Simulation summary

At the harmonic transition-state theory on RPBE//rev-vdW-DF2 level, the reaction Ir(cod)(Cp)* → Ir(cod)* + (Cp)* on Ir(211) (cod: 1,5-cyclooctadiene) (remark: an adsorbate's ring lies on the surface, and has nearly left its metal; the path may rise further; only an estimate, as no saddle converged) shows a log10(kf/s⁻¹) at 200 °C of -0.1, a log10(kf/s⁻¹) at 300 °C of 2.1 and a log10(kf/s⁻¹) at 400 °C of 3.7.

According to transition-state theory on HSE06-D3(BJ)//r2SCAN+rVV10 with a ωB97M-V cluster correction, the reaction Al-O-H* + Zr(NMe2)4 → Al-O-Zr(NMe2)3* + HNMe2 (next cycle's ligand exchange; following O-H* + AlMe3 → O-AlMe2* + CH4 and then O-AlMe2* + H2O → O-AlMe(OH)* + CH4 and then O-AlMe(OH)* + H2O → O-Al(OH)2* + CH4; the grafted Al is bonded to one O and one OH of the surface) on α-cristobalite SiO2(101) at a hydroxyl coverage of 4.9 nm⁻² (one OH per silanol Si) (cell area 1.63 nm²) (remark: r2SCAN+rVV10 missed its lab check on barriers; a lower path may exist; other bonds change too; the products lie above the transition state; the starting surface has a lower form) has a common logarithm of the rate coefficient in s⁻¹ for reaction from the adsorbed state at T = 100 °C of 5.7, a common logarithm of the rate coefficient in s⁻¹ for reaction from the adsorbed state at T = 200 °C of 7.3, a common logarithm of the rate coefficient in s⁻¹ for reaction from the adsorbed state at T = 300 °C of 8.3 and a common logarithm of the rate coefficient in s⁻¹ for reaction from the adsorbed state at T = 400 °C of 9.1.

At the DFT (PBEsol) level, Ti substituting for Al at the coincidence interface of Al-terminated θ-CuAl2(001) with TiN(001) (one solute atom per 0.72 nm², with TiN strained 0.3% and 0.3% to fit a 1:4 surface-cell match at 0° rotation) (remark: the same calculation in r2SCAN missed its lab check; an idealized interface, with no sites tried inside the TiN) shows a Rice-Wang strengthening energy per solute atom (positive = strengthening, negative = embrittling), solute remaining on the TiN surface of 3.63 eV.

According to r2SCAN+rVV10, one HF molecule on free-standing monolayer h-BN with a triangular 16-atom hole (ten B and six N) whose 12 rim atoms are replaced by O (defect relaxes to a structure with nonequivalent sides, one referred to as upper, at the TS for threading through) has a maximum guest harmonic frequency in the rigid-sheet approximation of 3737 cm⁻¹, a 2nd highest harmonic vibrational frequency of the guest (sheet fixed) of 660 cm⁻¹, a 3rd highest guest harmonic frequency in the rigid-membrane approximation of 644 cm⁻¹ and a 4th highest harmonic vibrational frequency of the guest with the sheet fixed of 163 cm⁻¹.

At the HSE06 hybrid DFT level, substitutional Be on the Al site (BeAl) in alpha-Al2O3 (charge +2, spin 3/2, about C3 symmetry, nucleus: O with 1 Be at 1.58 Å and 3 Al at 1.88 to 2.05 Å, 2.76 Å from the atom with the most spin, mean of 3 alike) shows a p-projected spin magnetization within the atom's PAW sphere of 0.032 electrons.

At the rev-vdW-DF2 level, TiI4 adsorbed on Al-terminated γ-TiAl(110) precovered with 8.8 CH3 per nm² (supercell area of 1.37 nm²) (remark: this method missed its lab check on clean surfaces; the surface itself rearranges; the layer rearranges into a lower form than its reference; the layer has a lower arrangement that the search missed; the search may have missed a lower arrangement of the layer; may include a further rebuilding of the surface; the layer is metastable) shows an adsorption energy, with more negative values meaning stronger binding of -0.73 eV.

At the r2SCAN meta-GGA level, I trapped at a vacancy of Si in Ni3Si (Pm-3m) (remark: not checked against measurements; the lowest interstitial has a host atom off its site, which may take a high barrier to reach; the whole cell distorts with the interstitial, so it may depend much on the cell's size; the small cell strains the interstitial, raising its energy) shows a common logarithm of the vacancy content per matrix atom that puts half of the I in I–vacancy complexes at 100 °C of -92.8, a common logarithm of the vacancy content per matrix atom that puts half of the I in I–vacancy complexes at 400 °C of -50.8 and a common logarithm of the vacancy content per matrix atom that puts half of the I in I–vacancy complexes at 800 °C of -31.3.

According to r2SCAN+rVV10, an F atom (bonded to 2 Pd of the surface) of reacted ClF3 (split into Cl (on Pd) and 3 × F (on Pd)) on Pd(111) (clean surface) (adsorbed at a surface density of 0.95 × 10¹⁴ per cm²) (remark: other products may be lower) has a minimum F–Pd bond distance to the substrate of 2.13 Å, a length of the longest bond from fluorine to surface palladium of 2.14 Å and a z − z(top heavy atom of the adsorbate-free surface) of 1.5 Å.

At the r2SCAN with a full core hole level, an O atom (neighbours Ga at 1.88 Å (which has 4 O), In at 2.04 Å (4 O), In at 2.07 Å (5 O); 2.35 Å from the defect) at an O vacancy (charge +2; the missing O was bonded to 2 In and 1 Ga; nearest metals In at 2.1 Å, In at 2.5 Å, Ga at 2.6 Å, Ga at 3.2 Å and Zn at 3.6 Å) in amorphous InGaZnO4 of low density (5.53 g/cm³) (1 eV broadening, energy scale calibrated to ZnO's measured peak) (remark: not checked against measurements; a learned potential made the glass; includes a lasting rearrangement of the glass) shows a peak absorption cross section at the oxygen K edge (1st peak out of 5) of 0.95 Mb, a σ_peak (O K-edge, 2nd of 5 peaks) of 1.05 Mb, an O K-edge XANES peak cross-section (peak 3 of 5) of 0.67 Mb, a σ_peak (O K-edge, peak 4 of 5) of 0.54 Mb and a σ_peak (O K-edge, peak 5 of 5) of 0.42 Mb.

At the rev-vdW-DF2//r2SCAN+rVV10 level, the etch step (*C)3SiF + F(g) → (*C)2SiF2 + *C• (F• breaking the Si-C back bond, from the Si side) on 4H-SiC(0001), with one F on each top Si atom (0.98 nm² cell) (remark: not checked against measurements; on the hexagonally stacked one of this polytype's two terraces) shows an energy of adsorption before the reaction step (negative if bound) of -0.12 eV and a ΔE_rxn (separated reactants → product) of -1.54 eV.

At the r2SCAN on r2SCAN+rVV10 geometries level, a surface Ta atom (bonded to 9 Ta, and to N of the adsorbate; 0.1 Å above the adsorbate-free surface's top heavy atom; one of 2 alike) beside adsorbed atomic N on bare Ta(110) (coverage 0.81 per nm²) shows a net Bader charge of the tantalum atom in the ground state of 0.34 e and a Bader atomic charge q(Ta) in the core-hole final state, hole charge counted of -0.32 e.

At the HSE06 at r2SCAN's lattice level, the vacancy–N complex (VAs–NAs) in zincblende GaAs (F-43m) (charge state +3, Cs symmetry) shows a length of the shortest N–Ga bond at the defect center in a supercell of 64 lattice sites with single-k-point sampling of 1.960 Å.

According to r2SCAN+rVV10, the reaction Ge-S + H2 → Ge-H + H-S of one molecule with one Ge-S bond in vitreous GeS2 (one bond chosen for a low-lying TS, d(Ge–S) = 2.33 Å, ∠Ge–S–Ge = 76° and 81° from this bond, 4 S on the attacked Ge, 3 Ge on the leaving S) (remark: a learned potential made the glass) has a ΔE_ZPE (free gas + empty glass → pre-reactive complex) of 0.04 eV and a ΔE_ZPE for the reaction (starting from the free gas and the empty glass) of 0.16 eV.

According to binary-encounter-Bethe (BEB) theory on G0W0 levels//ωB97X-D3(BJ), gaseous Ti(SiCl3)Cl3 (name: trichloro(trichlorosilyl)titanium) (remark: not checked against measurements) has a peak total electron-impact ionisation cross-section of 26.1 Å² and an electron energy at which the ionization cross section peaks of 70 eV.

At the PBEsol on HSE06 geometries level, a substitutional Be dopant (BeC) in cubic C (Fd-3m) (charge +1, spin 3/2, about Td symmetry, nucleus: C with 4 C at 1.53 to 1.54 Å, 5.05 Å from the atom with the most spin, mean of 12 alike) shows an A_iso(¹³C) of 0.39 MHz, a dipolar ¹³C hyperfine coupling constant T (A∥ = a_iso + 2T) of 0.50 MHz and a net unpaired spin inside the atomic Voronoi polyhedron of 0.011 electrons.

According to B3LYP-D4/C-PCM, the first transition state in the aqueous cleavage of the Sn-O bond of Sn(OH)3-OSn(OH)2CH3 (a cluster model of a tin-oxo resist) by HF2⁻ (3 further explicit waters, etchant at 1 mol/L, a path on which the metal first binds the new group; at this point: Sn-F forms) has a tin–oxygen separation along the bond to the leaving group of 2.144 Å, an imaginary frequency (absolute value) of 86 cm⁻¹, a length of the forming Sn–F bond of 3.016 Å and an angle between the forming bond and the leaving-group bond of 72 deg.